Simulation summary

| Compound | Method | E − E_start [eV] |
|---|---|---|
| Si: the Si(001) surface with 2 As, 1 P and 1 H added, structure fa274f | PBEsol | 1.05 |